Calculated properties

With r2SCAN, we obtain for Eu2PBr (space group #166) a DOS within ~0.2 eV of EF of 1.911 states/eV per atom, an avg. Fermi velocity vF of 0.505 10⁵ m/s, a spin polarization P close to the Fermi level of 96.77 % and a maximum atom-resolved spin moment of 6.520 Bohr magnetons.